First-principles data

r2SCAN ΔSCF on r2SCAN+rVV10 geometries gives a Cl atom (in AlCl2; bonded to Al) of reacted AlCl3 (split into AlCl2 (on O) and Cl (on Si)) on dried amorphous SiO$_{2}$ surface with strained, exposed Si and a free OH density of 1.4 nm⁻² (coverage 0.69 per nm²) (remark: not checked against measurements; one small patch, and a learned potential made the glass; the surface is metastable, as it has a lower form; other products may be lower) a chemical shift ΔE$_{b}$ of the chlorine 2p3/2 binding energy relative to chlorine bonded to aluminum in AlCl$_{3}$ vapour of -1.81 eV, an initial-state component of the Cl 2p3/2 binding energy shift with respect to Cl bound to Al in gaseous AlCl$_{3}$ of -1.02 eV and a final-state relaxation contribution to the Cl 2p3/2 chemical shift from chlorine bonded to aluminum in the free AlCl$_{3}$ molecule of -0.79 eV. RPBE ΔSCF on r2SCAN+rVV10 geometries gives a Cl atom (bonded to B, and to Ru of the surface) of intact adsorbed BCl3 on Ru(0001) surface with a 1/4 ML p(2×2) oxygen adlayer in hcp hollow sites (coverage 0.99 per nm²) (remark: not checked against measurements; at best metastable, as a reacted form is lower) a ΔBE(Cl 2p3/2) vs. Cl bonded to B in BCl$_{3}$(g) (adsorbate-free surface work function Φ added) of -2.75 eV. PBEsol ΔSCF on r2SCAN+rVV10 geometries gives a Cl atom (bonded to Si; accepting an H bond from O; one of 2 alike) of intact adsorbed Si(nPr)Cl3 on a-Al$_{2}$O$_{3}$ with OH coverage of 7.2 nm⁻² (coverage 0.90 per nm²) (remark: not checked against measurements; one small patch, and a learned potential made the glass; the surface is metastable, as it has a lower form; at best metastable, as a reacted form is lower; a bond of the surface opens) a core-level Cl 2p3/2 binding-energy shift (relative to Cl bonded to Si in gaseous Si(nPr)Cl3) of -2.58 eV. r2SCAN ΔSCF on r2SCAN+rVV10 geometries predicts that a Cl atom (in ClF, which has no bond to the surface; bonded to F) of reacted ClF3 (split into ClF (with no bond to the surface) and 2 × F (on Si)) on Si(111) with a full monolayer of H, one bound to each top Si atom (coverage 0.87 per nm²) (remark: not checked against measurements; other products may be lower; less sure, as electrons probably drifted into a level that the hole pulls down; a charge-transfer final state, so the main line may lie higher) has a Cl 2p3/2 binding energy shift relative to Cl bonded to 3 F in gas-phase ClF$_{3}$ of -8.55 eV and a Cl 2p3/2 core-level shift minus its initial-state part, relative to Cl bonded to 3 F in gas-phase ClF$_{3}$ of -4.00 eV. RPBE ΔSCF on r2SCAN+rVV10 geometries predicts that a Cl atom (bonded to 3 Mo of the surface) of reacted SiCl4 (split into Cl3Si (on O) and Cl (on Mo)) on Mo(110)-(2×1) with 0.5 ML of O in threefold hollow sites (coverage 0.89 per nm²) (remark: not checked against measurements; other products may be lower) has a ΔBE(Cl 2p3/2) vs. Cl bonded to Si in SiCl$_{4}$(g) (adsorbate-free surface work function Φ added) of -2.58 eV.